Relaxed structures from a DFT study of O on N's site at the perfect basal screw dislocation in AlN (P63mc)

They can include metastable forms and reference structures, such as a clean host or a free molecule. Learned potentials proposed many of the starting structures, and made any amorphous part.

The defect in the dipole's cell (Al288N287O, charge -1), relaxed in r2SCAN:
576
Lattice="16.2484 -14.9327 1.5532 16.1962 14.9327 -1.5536 0 0 12.4276" pbc="T T T"
N 22.715 7.18 -0.619
Al 10.128 7.768 -0.617
Al 22.715 5.274 -0.488
Al 11.917 10.265 -0.485
Al 11.944 5.286 -0.383
N 11.925 7.182 -0.447
Al 15.53 7.774 -0.354
Al 20.928 7.768 -0.441
N 15.527 9.67 -0.376
N 20.932 9.669 -0.439
Al 17.322 10.258 -0.357
N 15.539 4.693 -0.258
N 20.917 4.705 -0.304
Al 17.333 5.287 -0.252
N 17.323 7.185 -0.343
N 17.314 12.155 -0.302
Al 15.519 12.749 -0.3
N 11.929 2.191 -0.146
N 17.319 2.203 -0.055
N 22.647 2.195 -0.086
Al 15.534 2.795 -0.096
Al 20.905 2.804 -0.081
N 15.557 -0.292 0.145
Al 17.346 0.304 0.136
Al 28.974 2.804 0.111
N 20.931 -0.301 0.241
Al 11.959 0.288 0.175
N 3.771 2.197 0.166
N 17.354 -2.78 0.308
Al 15.562 -2.189 0.281
Al 22.708 0.334 0.341
N 11.963 -2.797 0.369
Al 20.951 -2.191 0.404
N 10.198 -0.311 0.363
Al 10.176 -2.199 0.515
Al 7.445 2.783 0.508
N 10.165 -5.278 0.637
Al 22.757 -4.675 0.619
N 22.74 -2.783 0.598
N 7.444 4.679 0.57
Al 25.423 5.2 0.631
N 26.375 -5.267 0.89
Al 9.227 5.271 0.945
N 9.215 7.169 0.922
Al 23.645 7.734 0.914
Al 6.535 -4.685 0.955
N 6.521 -2.78 0.971
Al 26.357 -2.144 0.961
N 26.33 -0.228 1.002
N 28.15 -2.769 1.14
N 23.612 4.755 1.07
N 20.019 7.192 1.135
Al 12.833 7.775 1.111
N 12.831 9.668 1.074
Al 20.022 10.253 1.128
Al 4.729 -2.204 1.172
N 9.179 2.184 1.243
N 12.85 4.689 1.2
Al 20.028 5.295 1.249
N 14.628 7.183 1.2
Al 18.226 7.773 1.202
N 18.224 9.67 1.19
Al 14.624 10.261 1.174
N 14.618 12.157 1.237
Al 6.48 0.317 1.299
Al 28.104 0.333 1.298
N 18.231 4.701 1.314
Al 14.642 5.286 1.277
Al 18.22 12.741 1.258
N 4.718 -0.305 1.36
N 31.765 -0.286 1.378
Al 1.107 0.303 1.428
Al 12.843 2.794 1.394
Al 23.678 2.824 1.355
N 14.629 2.199 1.474
N 19.991 2.207 1.504
Al 18.22 2.801 1.481
N 14.599 -12.726 1.622
Al 18.238 -12.136 1.672
N 12.873 -0.302 1.744
N 18.242 -0.292 1.715
Al 14.653 0.298 1.68
N 28.028 2.229 1.65
N 18.261 -10.237 1.822
Al 14.654 -9.652 1.826
N 14.662 -2.784 1.849
Al 20.029 0.315 1.751
Al 4.683 2.802 1.76
N 12.86 -10.237 1.89
Al 20.051 -9.643 1.915
N 14.661 -7.753 1.904
Al 18.259 -7.16 1.925
N 18.261 -5.266 1.925
Al 14.663 -4.679 1.919
Al 12.868 -2.199 1.895
Al 18.255 -2.188 1.856
Al 9.222 0.27 1.909
N 6.436 2.171 1.925
N 20.053 -7.751 2.01
Al 12.864 -7.166 1.977
N 12.871 -5.272 2
Al 20.057 -4.677 1.999
N 20.044 -2.785 1.955
N 23.671 -0.272 1.996
Al 26.181 2.879 2.003
N 9.236 -2.785 2.112
Al 6.508 5.265 2.111
N 9.243 -7.791 2.172
Al 23.67 -7.17 2.225
N 23.674 -5.271 2.192
Al 9.246 -4.691 2.208
Al 23.663 -2.164 2.16
N 26.385 4.77 2.184
Al 25.464 -4.664 2.424
N 7.455 -5.279 2.484
N 25.45 -2.766 2.477
Al 7.454 -2.196 2.511
N 10.16 4.68 2.548
N 22.719 7.194 2.516
Al 10.13 7.768 2.488
Al 25.404 0.383 2.622
Al 22.723 5.292 2.647
Al 11.927 10.254 2.62
N 3.816 -2.782 2.726
Al 29.069 -2.174 2.716
N 7.499 -0.298 2.711
Al 11.945 5.286 2.724
N 11.927 7.182 2.658
Al 20.929 7.773 2.672
N 15.529 9.669 2.729
N 20.93 9.673 2.669
Al 17.324 10.257 2.75
N 29.07 -0.277 2.825
Al 10.156 2.795 2.784
N 15.542 4.693 2.85
N 20.927 4.714 2.813
N 17.325 7.186 2.766
Al 15.531 7.773 2.752
N 17.319 12.154 2.804
Al 15.524 12.745 2.805
Al 30.853 0.306 2.944
Al 17.336 5.288 2.858
N 2.021 -0.293 2.955
Al 3.804 0.305 2.959
N 11.929 2.19 2.961
N 22.652 2.205 3
Al 15.535 2.795 3.013
Al 20.912 2.813 3.023
N 17.321 2.205 3.057
N 17.329 -12.731 3.194
Al 15.533 -12.135 3.186
Al 17.345 0.306 3.245
Al 29.036 2.81 3.199
N 15.557 -0.291 3.252
N 20.931 -0.299 3.345
Al 11.958 0.288 3.282
N 3.773 2.197 3.268
N 15.565 -10.238 3.358
Al 17.355 -9.646 3.379
N 17.353 -2.779 3.415
Al 15.561 -2.189 3.387
Al 22.699 0.346 3.443
N 20.961 -10.233 3.466
Al 11.964 -9.631 3.486
N 17.357 -7.75 3.467
N 11.967 -7.734 3.541
Al 15.563 -7.16 3.458
N 15.566 -5.265 3.472
Al 17.36 -4.674 3.47
N 11.963 -2.799 3.475
Al 20.953 -2.189 3.509
N 10.198 -0.312 3.469
Al 20.964 -7.165 3.58
N 20.967 -5.269 3.566
Al 11.959 -4.694 3.563
Al 10.176 -2.2 3.62
N 25.416 2.175 3.615
Al 7.445 2.782 3.614
Al 10.155 -7.19 3.713
N 10.165 -5.279 3.741
Al 22.76 -4.668 3.722
N 22.746 -2.771 3.701
N 7.444 4.678 3.676
N 22.755 -7.769 3.751
Al 25.442 5.312 3.766
N 26.38 -5.268 3.995
N 9.215 7.168 4.027
Al 23.639 7.773 4.037
Al 6.535 -4.683 4.059
N 6.521 -2.778 4.076
Al 26.384 -2.179 4.068
N 26.418 -0.31 4.139
Al 9.227 5.27 4.051
N 28.178 -2.789 4.244
N 23.678 4.705 4.194
N 20.021 7.191 4.247
Al 12.835 7.77 4.219
N 12.836 9.662 4.184
Al 20.024 10.253 4.238
Al 4.729 -2.204 4.279
N 9.179 2.184 4.349
N 12.851 4.689 4.307
N 14.63 7.181 4.307
Al 18.228 7.773 4.311
N 18.226 9.67 4.298
Al 14.629 10.255 4.281
N 14.631 12.148 4.345
Al 6.48 0.316 4.405
Al 28.168 0.304 4.404
Al 23.721 2.776 4.417
N 18.238 4.7 4.424
Al 14.643 5.284 4.384
Al 20.035 5.294 4.365
Al 18.222 12.739 4.366
N 4.717 -0.305 4.467
N 31.776 -0.29 4.479
Al 1.117 0.302 4.532
Al 12.843 2.793 4.501
N 14.629 2.199 4.581
N 20.011 2.208 4.615
Al 18.233 2.8 4.592
N 14.637 -12.728 4.717
Al 18.241 -12.135 4.77
N 18.246 -0.291 4.822
Al 14.653 0.298 4.788
N 28.198 2.206 4.759
N 18.262 -10.236 4.922
Al 14.672 -9.643 4.931
N 12.873 -0.301 4.851
Al 20.035 0.315 4.858
Al 4.683 2.801 4.866
N 12.889 -10.229 4.994
Al 20.052 -9.643 5.018
N 14.668 -7.745 5.013
Al 18.26 -7.159 5.029
N 18.262 -5.265 5.03
Al 14.666 -4.675 5.026
N 14.663 -2.781 4.956
Al 12.868 -2.198 5
Al 18.257 -2.188 4.961
Al 9.222 0.268 5.015
N 6.436 2.171 5.031
Al 26.446 2.855 4.976
N 20.054 -7.75 5.114
Al 12.873 -7.151 5.084
N 12.874 -5.261 5.109
Al 20.058 -4.677 5.104
N 20.046 -2.784 5.059
N 23.705 -0.266 5.08
N 9.238 -2.782 5.218
N 26.423 4.737 5.242
Al 6.508 5.264 5.217
N 9.235 -7.724 5.305
Al 23.67 -7.173 5.329
N 23.675 -5.275 5.294
Al 9.25 -4.687 5.313
Al 23.677 -2.163 5.258
Al 25.466 -4.674 5.53
N 7.451 -5.254 5.598
N 25.456 -2.781 5.583
Al 7.454 -2.197 5.617
N 22.726 7.172 5.621
Al 10.131 7.762 5.595
Al 25.468 0.365 5.671
N 10.159 4.68 5.655
Al 11.927 10.25 5.726
N 3.818 -2.782 5.835
Al 29.084 -2.192 5.822
N 7.498 -0.298 5.818
Al 11.945 5.284 5.831
Al 22.751 5.258 5.761
N 11.928 7.179 5.766
Al 20.936 7.765 5.781
N 15.531 9.666 5.838
N 20.934 9.669 5.777
N 29.106 -0.301 5.939
Al 10.155 2.795 5.89
N 20.947 4.703 5.922
N 17.325 7.184 5.873
Al 15.532 7.771 5.86
Al 17.326 10.255 5.858
N 17.322 12.151 5.913
Al 15.528 12.74 5.916
N 15.543 4.692 5.957
Al 17.338 5.286 5.965
N 2.022 -0.294 6.065
Al 3.805 0.306 6.067
Al 30.88 0.298 6.053
N 11.929 2.191 6.068
N 22.717 2.2 6.112
Al 15.538 2.794 6.119
Al 20.955 2.799 6.132
N 17.324 2.203 6.162
N 17.349 -12.733 6.297
Al 15.564 -12.135 6.286
Al 29.129 2.811 6.3
N 15.558 -0.291 6.359
N 20.949 -0.299 6.445
Al 11.958 0.287 6.389
Al 17.346 0.305 6.351
N 3.777 2.197 6.377
N 25.447 2.226 6.393
N 15.58 -10.237 6.463
Al 17.366 -9.644 6.485
N 17.354 -2.779 6.52
Al 15.563 -2.188 6.494
Al 22.728 0.339 6.536
N 20.96 -10.233 6.571
Al 11.996 -9.616 6.581
N 11.973 -7.723 6.649
N 17.363 -7.749 6.574
Al 15.57 -7.155 6.565
N 15.568 -5.261 6.579
Al 17.362 -4.673 6.576
N 11.966 -2.791 6.583
Al 20.959 -2.192 6.611
N 10.198 -0.311 6.577
Al 20.964 -7.167 6.686
N 20.967 -5.272 6.671
Al 11.967 -4.683 6.673
Al 10.176 -2.199 6.728
Al 7.443 2.783 6.722
Al 10.168 -7.154 6.83
Al 22.761 -4.673 6.822
N 22.749 -2.777 6.794
N 7.442 4.679 6.784
Al 25.46 5.299 6.841
N 22.755 -7.771 6.857
N 10.171 -5.256 6.855
N 26.382 -5.276 7.101
N 9.216 7.168 7.136
Al 23.644 7.762 7.139
Al 6.533 -4.672 7.172
N 6.519 -2.771 7.187
Al 26.385 -2.181 7.164
N 26.424 -0.301 7.227
Al 9.227 5.27 7.159
N 28.177 -2.793 7.349
N 23.709 4.681 7.311
Al 12.834 7.77 7.326
N 12.834 9.662 7.293
Al 20.024 10.25 7.345
Al 4.727 -2.202 7.388
N 12.85 4.689 7.415
N 14.628 7.181 7.414
N 20.021 7.184 7.351
Al 18.229 7.77 7.418
N 18.226 9.668 7.407
Al 14.628 10.253 7.389
Al 6.479 0.317 7.514
Al 28.187 0.292 7.495
N 9.178 2.185 7.457
N 18.24 4.697 7.529
Al 14.642 5.284 7.49
Al 20.038 5.286 7.467
N 14.627 12.147 7.453
Al 18.22 12.739 7.476
N 4.715 -0.303 7.577
N 31.782 -0.296 7.597
Al 1.12 0.3 7.644
Al 23.827 2.735 7.586
Al 12.843 2.794 7.608
N 14.629 2.199 7.687
N 20.018 2.199 7.71
Al 18.238 2.796 7.693
N 14.7 -12.736 7.828
N 28.238 2.193 7.811
Al 26.492 2.847 7.843
Al 18.246 -12.136 7.88
N 18.25 -0.293 7.925
Al 14.654 0.298 7.895
N 18.265 -10.237 8.032
Al 14.693 -9.637 8.038
N 12.874 -0.299 7.959
Al 20.04 0.307 7.958
Al 4.681 2.801 7.976
N 12.914 -10.226 8.093
Al 20.054 -9.644 8.126
N 14.677 -7.742 8.12
Al 18.262 -7.16 8.137
N 18.261 -5.266 8.137
Al 14.67 -4.674 8.134
N 14.665 -2.78 8.063
Al 12.87 -2.196 8.109
Al 18.259 -2.189 8.066
Al 9.222 0.27 8.123
N 6.435 2.172 8.14
N 20.055 -7.751 8.221
Al 12.882 -7.148 8.194
N 12.878 -5.259 8.218
Al 20.058 -4.681 8.208
N 20.046 -2.789 8.16
N 23.7 -0.288 8.176
N 9.236 -2.778 8.328
N 26.446 4.718 8.303
Al 6.508 5.265 8.326
N 9.246 -7.735 8.399
Al 23.669 -7.177 8.434
N 23.673 -5.279 8.398
Al 9.249 -4.681 8.424
Al 23.672 -2.182 8.355
Al 25.465 -4.681 8.632
N 7.454 -5.261 8.703
N 25.454 -2.789 8.678
Al 7.453 -2.192 8.727
Al 25.463 0.329 8.741
N 22.725 7.16 8.719
Al 10.129 7.767 8.704
N 10.159 4.681 8.763
Al 11.926 10.251 8.835
N 3.817 -2.784 8.943
Al 29.08 -2.196 8.929
N 7.498 -0.295 8.927
Al 22.746 5.242 8.854
Al 11.944 5.286 8.938
N 11.926 7.182 8.874
Al 20.936 7.761 8.885
N 15.527 9.667 8.948
N 20.936 9.665 8.883
N 29.096 -0.304 9.048
Al 10.155 2.796 8.998
N 20.941 4.694 9.025
N 17.322 7.183 8.978
Al 15.53 7.772 8.967
Al 17.322 10.256 8.965
N 17.315 12.153 9.021
Al 15.519 12.743 9.027
N 25.408 2.222 9.14
N 15.54 4.692 9.062
Al 17.334 5.285 9.068
N 2.019 -0.295 9.179
Al 3.803 0.306 9.178
Al 30.872 0.295 9.163
N 11.929 2.191 9.175
N 22.677 2.154 9.23
Al 15.537 2.794 9.224
Al 20.936 2.788 9.238
N 17.324 2.201 9.263
N 17.359 -12.736 9.413
Al 15.578 -12.137 9.408
Al 29.101 2.795 9.402
N 15.559 -0.292 9.466
Al 11.959 0.289 9.496
Al 17.349 0.303 9.456
N 3.773 2.197 9.489
N 15.582 -10.239 9.577
Al 17.368 -9.645 9.597
N 17.357 -2.78 9.627
Al 15.564 -2.188 9.602
N 20.931 -0.316 9.551
Al 22.708 0.296 9.637
N 20.959 -10.233 9.681
Al 12.01 -9.62 9.68
N 17.364 -7.75 9.683
Al 15.571 -7.157 9.677
N 15.569 -5.263 9.689
Al 17.363 -4.674 9.685
N 11.965 -2.795 9.69
Al 20.951 -2.203 9.716
N 10.198 -0.31 9.685
N 11.978 -7.729 9.753
Al 20.962 -7.169 9.794
N 20.963 -5.274 9.779
Al 11.966 -4.688 9.782
Al 10.177 -2.197 9.836
Al 7.443 2.783 9.829
Al 10.171 -7.169 9.935
Al 22.757 -4.683 9.926
N 22.742 -2.793 9.892
N 7.442 4.679 9.891
Al 25.436 5.268 9.923
N 22.755 -7.768 9.966
N 10.17 -5.268 9.961
N 26.377 -5.268 10.212
N 9.214 7.17 10.243
Al 23.642 7.759 10.235
Al 6.534 -4.675 10.276
N 6.52 -2.774 10.293
Al 26.376 -2.202 10.257
N 26.397 -0.324 10.301
Al 9.226 5.272 10.266
N 23.681 4.648 10.408
Al 12.832 7.774 10.435
N 12.829 9.668 10.403
Al 20.023 10.251 10.449
N 28.171 -2.79 10.457
Al 4.728 -2.202 10.495
N 12.85 4.689 10.521
N 14.626 7.183 10.521
N 20.016 7.185 10.453
Al 18.225 7.772 10.522
N 18.225 9.669 10.512
Al 14.622 10.258 10.497
Al 6.48 0.318 10.621
Al 28.158 0.275 10.599
N 9.178 2.185 10.564
N 18.229 4.696 10.632
Al 14.641 5.285 10.597
Al 20.025 5.287 10.565
N 14.613 12.154 10.562
Al 18.22 12.74 10.581
N 4.716 -0.304 10.684
N 31.764 -0.292 10.713
Al 23.683 2.701 10.711
Al 12.843 2.794 10.714
Al 26.402 2.785 10.739
Al 1.107 0.3 10.756
N 14.629 2.199 10.793
N 20.001 2.197 10.818
Al 18.227 2.796 10.799
N 14.679 -12.739 10.937
N 28.149 2.173 10.896
Al 18.241 -12.137 10.998
N 18.246 -0.294 11.035
Al 14.654 0.298 11.001
N 18.262 -10.238 11.145
Al 14.681 -9.646 11.15
N 12.874 -0.301 11.066
Al 20.037 0.305 11.068
Al 4.682 2.802 11.085
N 12.9 -10.243 11.204
Al 20.052 -9.644 11.236
N 14.671 -7.749 11.228
Al 18.261 -7.16 11.247
N 18.262 -5.266 11.246
Al 14.666 -4.678 11.243
N 14.663 -2.783 11.17
Al 12.869 -2.197 11.216
Al 18.258 -2.19 11.176
Al 9.222 0.27 11.23
N 6.436 2.171 11.247
N 20.054 -7.752 11.331
Al 12.874 -7.161 11.306
N 12.875 -5.269 11.328
Al 20.058 -4.681 11.319
N 20.048 -2.788 11.274
N 23.63 -0.337 11.293
N 9.237 -2.781 11.434
N 26.388 4.609 11.39
Al 6.508 5.267 11.434
N 9.241 -7.764 11.498
Al 23.669 -7.17 11.545
N 23.672 -5.268 11.511
Al 9.249 -4.684 11.529
Al 23.64 -2.208 11.468
O 25.149 1.974 11.634
Al 25.464 -4.667 11.747
N 7.456 -5.266 11.804
N 25.447 -2.764 11.794
Al 7.453 -2.195 11.834
Al 25.389 0.217 11.788
N 10.16 4.681 11.869
N 3.816 -2.784 12.048
Al 29.064 -2.182 12.043
N 7.499 -0.297 12.033
Al 10.155 2.796 12.105
N 29.054 -0.285 12.168
N 2.019 -0.294 12.282
Al 3.802 0.306 12.283
Al 30.837 0.306 12.276
N 17.334 -12.734 12.526
Al 15.541 -12.14 12.528
N 15.57 -10.242 12.689
Al 17.358 -9.647 12.706
N 20.96 -10.233 12.789
Al 11.96 -9.659 12.786
N 17.36 -7.752 12.79
Al 15.566 -7.161 12.785
N 15.567 -5.267 12.795
Al 17.361 -4.675 12.792
N 11.955 -7.758 12.857
Al 20.962 -7.168 12.902
N 20.964 -5.272 12.888
Al 11.96 -4.691 12.887
Al 10.155 -7.183 13.042
N 22.756 -7.767 13.073
